formula & system & method & remark & result \\
\hline
a-InGaZnO (In:Ga:Zn = 2:1:1) & In atom (neighbours O at 2.05, 2.05, 2.10, 2.17 and 2.35 Å; nearest metal In at 3.29 Å; 4.83 Å from the defect) at an O vacancy (charge +1; the missing O was bonded to 3 In and 1 Ga; nearest metals In at 1.9 Å, Ga at 2.2 Å, In at 2.7 Å, In at 3.4 Å and In at 3.6 Å) & HSE06 on r2SCAN geometries & not checked against measurements; a learned potential made the glass; this method's Ga and In couplings were 30 to 70% too small in two measured radicals; the isotropic part lacks core polarization; this form is never the stable one in HSE06 & isotropic ¹¹⁵In hyperfine coupling 136 MHz; principal ¹¹⁵In hyperfine value (smallest in size) 132 MHz; principal ¹¹⁵In hyperfine value (middle in size) 132 MHz; principal ¹¹⁵In hyperfine value (largest in size) 146 MHz \\
amorphous InGaZnO4 of low density (4.75 g/cm³) & In atom (neighbours O at 2.11, 2.11, 2.15, 2.16 and 2.24 Å; nearest metal Zn at 2.92 Å; 2.5 Å from the defect) at interstitial H (charge 0; as H on metal; nearest metals In at 2.3 Å, In at 2.5 Å, In at 2.6 Å, Ga at 2.7 Å and In at 2.8 Å) & HSE06 on r2SCAN geometries & a learned potential made the glass; the structure isn't a minimum in HSE06; this method's Ga and In couplings were 30 to 70% too small in two measured radicals; the isotropic part lacks core polarization; this form is never the stable one in HSE06 & isotropic ¹¹⁵In hyperfine coupling -133 MHz; principal ¹¹⁵In hyperfine value (smallest in size) -130 MHz; principal ¹¹⁵In hyperfine value (middle in size) -133 MHz; principal ¹¹⁵In hyperfine value (largest in size) -136 MHz \\
amorphous ternary oxide containing indium and gallium in a mole ratio of 3 to 1 & In atom (neighbours O at 2.12, 2.28, 2.28, 2.33 and 2.42 Å; nearest metal Ga at 2.97 Å; 2.02 Å from the defect) with the most spin in its sphere at an O vacancy (charge +1; the missing O was bonded to 4 In; nearest metals In at 2.0 Å, In at 2.2 Å, In at 2.3 Å, In at 3.0 Å and Ga at 3.2 Å) & DFT-r2SCAN & not checked against measurements; a learned potential made the glass; it may ionize in a larger cell; this method's Ga and In couplings were 30 to 70% too small in two measured radicals; the isotropic part lacks core polarization; this form is never the stable one in HSE06 & isotropic ¹¹⁵In hyperfine coupling 5305 MHz; principal ¹¹⁵In hyperfine value (smallest in size) 5241 MHz; principal ¹¹⁵In hyperfine value (middle in size) 5243 MHz; principal ¹¹⁵In hyperfine value (largest in size) 5430 MHz \\
a-InGaZnO (In:Ga:Zn = 1:2:1) & In atom (neighbours O at 2.07, 2.10, 2.19, 2.20 and 2.28 Å; nearest metal Ga at 2.96 Å; 4.21 Å from the defect) at an O vacancy (charge +1; the missing O was bonded to 2 Ga and 1 Zn; nearest metals Ga at 1.9 Å, Zn at 1.9 Å, Ga at 1.9 Å, Ga at 3.1 Å and Ga at 3.3 Å) & DFT-r2SCAN & not checked against measurements; a learned potential made the glass; the structure isn't a minimum in HSE06; this method's Ga and In couplings were 30 to 70% too small in two measured radicals; the isotropic part lacks core polarization; this form is never the stable one in HSE06 & isotropic ¹¹⁵In hyperfine coupling 21.8 MHz; principal ¹¹⁵In hyperfine value (smallest in size) 21.4 MHz; principal ¹¹⁵In hyperfine value (middle in size) 21.7 MHz; principal ¹¹⁵In hyperfine value (largest in size) 22.4 MHz \\
a-InGaZnO (In:Ga:Zn = 3:1:1) & In atom (neighbours O at 2.06, 2.08, 2.16, 2.18 and 2.25 Å; nearest metal In at 3.09 Å; 2.36 Å from the defect) at an O vacancy (charge +1; the missing O was bonded to 2 In, 1 Ga and 1 Zn; nearest metals Ga at 1.9 Å, In at 2.4 Å, In at 2.5 Å, Zn at 2.5 Å and In at 3.6 Å) & DFT-r2SCAN & not checked against measurements; a learned potential made the glass; it may ionize in a larger cell; this method's Ga and In couplings were 30 to 70% too small in two measured radicals; the isotropic part lacks core polarization; this form is never the stable one in HSE06 & isotropic ¹¹⁵In hyperfine coupling 297 MHz; principal ¹¹⁵In hyperfine value (smallest in size) 288 MHz; principal ¹¹⁵In hyperfine value (middle in size) 288 MHz; principal ¹¹⁵In hyperfine value (largest in size) 314 MHz \\
amorphous In-Ga oxide (In:Ga = 1:1) & In atom (neighbours O at 2.05, 2.06 and 2.08 Å; nearest metal In at 3.19 Å; 1.56 Å from the defect) with the most spin in its sphere at an O vacancy holding one H (charge 0; as H on metal; the missing O was bonded to 3 In and 1 Ga; nearest metals In at 1.6 Å, Ga at 2.2 Å, In at 2.3 Å, In at 3.3 Å and Ga at 3.6 Å) & LAK on r2SCAN geometries & not checked against measurements; a learned potential made the glass; the isotropic part lacks core polarization; this form is never the stable one in HSE06 & isotropic ¹¹⁵In hyperfine coupling 3383 MHz; principal ¹¹⁵In hyperfine value (smallest in size) 3277 MHz; principal ¹¹⁵In hyperfine value (middle in size) 3278 MHz; principal ¹¹⁵In hyperfine value (largest in size) 3593 MHz \\
amorphous ternary oxide containing indium and zinc in a mole ratio of 1 to 2 & In atom (neighbours O at 2.12, 2.13, 2.13, 2.15 and 2.16 Å; nearest metal Zn at 2.93 Å; 2.58 Å from the defect) at an O vacancy (charge +1; the missing O was bonded to 2 In and 2 Zn; nearest metals Zn at 2.1 Å, Zn at 2.2 Å, In at 2.3 Å, In at 2.6 Å and Zn at 3.3 Å) & DFT-r2SCAN & not checked against measurements; a learned potential made the glass; it may ionize in a larger cell; this method's Ga and In couplings were 30 to 70% too small in two measured radicals; the isotropic part lacks core polarization; this form is never the stable one in HSE06 & isotropic ¹¹⁵In hyperfine coupling 67.8 MHz; principal ¹¹⁵In hyperfine value (smallest in size) 66.0 MHz; principal ¹¹⁵In hyperfine value (middle in size) 66.5 MHz; principal ¹¹⁵In hyperfine value (largest in size) 70.8 MHz \\
a-InGaZnO (In:Ga:Zn = 5:1:3) & In atom (neighbours O at 2.15, 2.15, 2.23, 2.24 and 2.32 Å; nearest metal Ga at 2.98 Å; 2.12 Å from the defect) with the most spin in its sphere at an O vacancy (charge +1; the missing O was bonded to 2 In and 2 Zn; nearest metals Zn at 1.7 Å, In at 2.1 Å, In at 2.2 Å, Zn at 2.9 Å and Zn at 3.4 Å) & HSE06 on r2SCAN geometries & not checked against measurements; a learned potential made the glass; the structure isn't a minimum in HSE06; it may ionize in a larger cell; this method's Ga and In couplings were 30 to 70% too small in two measured radicals; the isotropic part lacks core polarization; this form is never the stable one in HSE06 & isotropic ¹¹⁵In hyperfine coupling 1602 MHz; principal ¹¹⁵In hyperfine value (smallest in size) 1551 MHz; principal ¹¹⁵In hyperfine value (middle in size) 1557 MHz; principal ¹¹⁵In hyperfine value (largest in size) 1697 MHz \\
a-InGaZnO (In:Ga:Zn = 2:1:3) & In atom (neighbours O at 2.08, 2.09, 2.13, 2.14, 2.33 and 2.64 Å; nearest metal Ga at 3.02 Å; 4.97 Å from the defect) at an O vacancy (charge +1; the missing O was bonded to 1 In and 2 Zn; nearest metals Zn at 1.6 Å, In at 2.0 Å, Zn at 2.5 Å, Zn at 3.3 Å and Zn at 3.4 Å) & HSE06 on r2SCAN geometries & not checked against measurements; a learned potential made the glass; the structure isn't a minimum in HSE06; it may ionize in a larger cell; this method's Ga and In couplings were 30 to 70% too small in two measured radicals; the isotropic part lacks core polarization; this form is never the stable one in HSE06 & isotropic ¹¹⁵In hyperfine coupling 81.8 MHz; principal ¹¹⁵In hyperfine value (smallest in size) 79.3 MHz; principal ¹¹⁵In hyperfine value (middle in size) 79.8 MHz; principal ¹¹⁵In hyperfine value (largest in size) 86.3 MHz \\
amorphous In-Ga-Zn oxide (In:Ga:Zn = 2:3:1) & metal with the most spin at an O vacancy (charge +1) & LAK on r2SCAN geometries & not checked against measurements; a learned potential made the glass; the isotropic part lacks core polarization; such forms are almost never the stable ones; some sites may ionize in a larger cell & isotropic ¹¹⁵In hyperfine coupling (mean over 9 sites where that is In) 4546 MHz; isotropic ¹¹⁵In hyperfine coupling (lowest of 9 sites where that is In) 2060 MHz; isotropic ¹¹⁵In hyperfine coupling (highest of 9 sites where that is In) 6915 MHz; scatter (1σ) of the isotropic ¹¹⁵In hyperfine coupling (over 9 sites where that is In) 1849 MHz; isotropic ⁶⁹Ga hyperfine coupling (mean over 16 sites where that is Ga) 1976 MHz; isotropic ⁶⁹Ga hyperfine coupling (lowest of 16 sites where that is Ga) 815 MHz \\
amorphous ternary oxide containing indium and zinc in a mole ratio of 2 to 1 & In atom (neighbours O at 2.02, 2.07, 2.10, 2.29 and 2.37 Å; nearest metal Zn at 2.78 Å; 2.72 Å from the defect) at an O vacancy holding one H (charge 0; as H on metal; the missing O was bonded to 3 In; nearest metals In at 2.0 Å, In at 2.0 Å, In at 2.7 Å, In at 3.4 Å and In at 3.5 Å) & DFT-r2SCAN & not checked against measurements; a learned potential made the glass; it may ionize in a larger cell; this method's Ga and In couplings were 30 to 70% too small in two measured radicals; the isotropic part lacks core polarization; this form is never the stable one in HSE06 & isotropic ¹¹⁵In hyperfine coupling -48.8 MHz; principal ¹¹⁵In hyperfine value (smallest in size) -35.9 MHz; principal ¹¹⁵In hyperfine value (middle in size) -55.0 MHz; principal ¹¹⁵In hyperfine value (largest in size) -55.6 MHz \\
amorphous ternary oxide containing indium and gallium in a mole ratio of 2 to 1 & In atom (neighbours O at 2.10, 2.15, 2.19, 2.23, 2.25 and 2.27 Å; nearest metal Ga at 2.99 Å; 4.2 Å from the defect) at an O vacancy (charge +1; the missing O was bonded to 4 In; nearest metals In at 2.1 Å, In at 2.1 Å, In at 2.4 Å, In at 2.4 Å and Ga at 3.8 Å) & LAK on r2SCAN geometries & not checked against measurements; a learned potential made the glass; it may ionize in a larger cell; the isotropic part lacks core polarization & isotropic ¹¹⁵In hyperfine coupling 77.0 MHz; principal ¹¹⁵In hyperfine value (smallest in size) 74.0 MHz; principal ¹¹⁵In hyperfine value (middle in size) 75.0 MHz; principal ¹¹⁵In hyperfine value (largest in size) 83.0 MHz \\